Simulation summary

We ran HSE06 on a complex of a phosphorus-site vacancy and a zinc substitutional on gallium in gallium phosphide (GaP) (charge +1, spin 1/2, about C3v symmetry, nucleus: P with 4 Ga at 2.36 Å, 5.8 Å from the atom with the most spin, mean of 3 alike) (remark: this charge is never the stable one; the isotropic part lacks core polarization) and found that its ³¹P A-tensor principal component of least magnitude is 10.8 MHz, its ³¹P principal hyperfine coupling constant (intermediate in magnitude) is 11.0 MHz and its ³¹P principal hyperfine coupling constant (largest in magnitude) is 19.5 MHz.